The reaction O-H* + HfCp(NMe2)3 → O-Hf(C5H5)(NMe2)2* + HNMe2 (HfCp(NMe2)3 = (cyclopentadienyl)tris(dimethylamido)hafnium) at a full inhibitor layer of octylphosphonic acid (bound by OctPO3H2 + OH* → PC8H17O3* + H* + H2O; 5.0 per nm²) on amorphous HfO2 with 6.7 OH per nm² (1.19 nm² cell, gas at 10 Pa) was studied in transition-state theory on rev-vdW-DF2//r²SCAN+rVV10 (remark: not checked against measurements; a structure isn't fully relaxed; from a constrained structure, not a true saddle; one patch of a glass that a learned potential made; the reference layer relaxed to a lower form; with estimated vibrations), where its log10 of the rate constant of the reaction from the adsorbed state in s⁻¹ (250 °C) equals -169.5.